| Formula | Symmetry | Case | expt. | Method | Result |
|---|---|---|---|---|---|
| LaTlS2 | P2/m | P2/m order with 67% unlike pairs | - | r2SCAN | density 6.241 g/cm³; mean distance to the nearest neighbour 2.967 Å |
| orthorhombic HgBa2P2 | Cmc21 | - | - | r2SCAN | density 5.741 g/cm³; mean distance to the nearest neighbour 2.868 Å; lattice constant a 4.472 Å; lattice constant b 17.63 Å; lattice constant c 7.883 Å; mean distance from the Hg site to its 3 nearest neighbours 2.651 Å |
| orthorhombic Cd3MgTe4 | Amm2 | - | - | HSE06 | density 5.186 g/cm³; mean distance to the nearest neighbour 2.819 Å |
| tetragonal Cu3Pt2 | I4/mmm | - | - | PBEsol | density 15.01 g/cm³; mean distance to the nearest neighbour 2.551 Å; lattice constant a 2.757 Å; lattice constant c 16.91 Å; mean distance from the Cu site to its 12 nearest neighbours 2.627 Å |
| tetragonal ZnNi9Si2 | P4/mmm | - | - | PBEsol | density 8.527 g/cm³; mean distance to the nearest neighbour 2.425 Å; lattice constant a 3.483 Å; lattice constant c 10.43 Å; mean distance from the Si site to its 12 nearest neighbours 2.445 Å |
| cubic FeSrO3 | - | (001)-plane biaxial strain: +1% | unstrained FeSrO3 (perovskite, Pm-3m): density 5.488 g/cm³ (from unit-cell volume) | r2SCAN | density 5.573 g/cm³; mean distance to the nearest neighbour 2.078 Å; shortest distance from Sr to its first shell of neighbours 2.714 Å; longest distance from Sr to its first shell of neighbours 2.738 Å; strain normal to the (001) plane -0.782 % |
| rhombohedral Co3Si2 | R-3m | - | - | PBEsol | density 6.713 g/cm³; mean distance to the nearest neighbour 2.302 Å; lattice constant a 4.822 Å; lattice constant c 17.17 Å; mean distance from the Si site to its first shell of neighbours 2.357 Å |
| tetragonal ScCs2I5 | P4/mmm | - | - | HSE06 | density 3.791 g/cm³; mean distance to the nearest neighbour 3.196 Å; lattice constant a 8.464 Å; lattice constant c 5.780 Å; mean distance from the I site to its first shell of neighbours 2.877 Å |
| orthorhombic Bi2TaYO8 | Imm2 | - | - | r2SCAN | density 7.987 g/cm³; mean distance to the nearest neighbour 2.056 Å; lattice constant a 7.033 Å; lattice constant b 7.045 Å; lattice constant c 13.69 Å |
| monoclinic VI3 | C2/m | - | VI3 (R-3): density 5.2 g/cm³ (X-ray density) | r2SCAN+D3(BJ) | density 5.053 g/cm³; mean distance to the nearest neighbour 2.745 Å; lattice constant a 6.996 Å; lattice constant b 12.02 Å; lattice constant c 7.094 Å; β of the conventional cell 108.0 ° |
| orthorhombic Ga2Sc | Cmcm | - | - | r2SCAN | density 5.546 g/cm³; mean distance to the nearest neighbour 2.770 Å; lattice constant a 4.221 Å; lattice constant b 14.11 Å; lattice constant c 3.707 Å; mean distance from the Ga site to its 8 nearest neighbours 2.866 Å |
| orthorhombic CrNb15 | Cmmm | - | - | r2SCAN | density 8.541 g/cm³; mean distance to the nearest neighbour 2.791 Å; lattice constant a 6.553 Å; lattice constant b 9.256 Å; lattice constant c 9.268 Å; mean distance from the Cr site to its 8 nearest neighbours 2.780 Å |